Computed values

Cd₂S₂SeZn (I-4m2), biaxially strained by +1% in the (001) plane by r2SCAN meta-GGA -> strain energy E_s 0.740 meV/atom, direction-averaged in-plane stress σ_ip (positive for tension) 0.549 GPa
GeSi (P3m1), uniaxial [11-20] strain of +1.2% by GFN1-xTB (tight binding) -> strain energy E_s 1.098 meV/atom, σ_uniaxial (tensile > 0) 1.256 GPa
AlGaNd₂O₆ (R-3), biaxially strained by +1.5% in the (0001) plane by SevenNet-l3i5 (machine-learned potential) -> strain energy E_s 6.326 meV/atom, direction-averaged in-plane stress σ_ip (positive for tension) 5.856 GPa
perovskite BaO₃Sn, uniaxial [001] strain of -0.5% by CHGNet 0.3.0+D3(BJ) (machine-learned potential) -> strain energy E_s 0.226 meV/atom, σ_uniaxial (tensile > 0) -1.061 GPa
AsGaInSb (Pmm2), biaxially strained by +1.5% in the (001) plane by PET-MAD-S 1.6 (machine-learned potential) -> strain energy E_s 3.011 meV/atom, direction-averaged in-plane stress σ_ip (positive for tension) 1.099 GPa
AsPPt₁₀Tl₂ (Pmmm), uniaxial [100] strain of -0.8% by PET-OMAD-S (machine-learned potential) -> strain energy E_s 0.355 meV/atom, σ_uniaxial (tensile > 0) -0.872 GPa
L10 PdZn (P4/mmm), -2% uniaxial strain along [100] by MACE-MPA-0 (machine-learned potential) -> strain energy E_s 1.931 meV/atom, σ_uniaxial (tensile > 0) -2.338 GPa
Sc2AlBiO6 (R3), +2% biaxial strain in the (0001) plane by GGA-PBEsol -> strain energy E_s 10.06 meV/atom, direction-averaged in-plane stress σ_ip (positive for tension) 7.048 GPa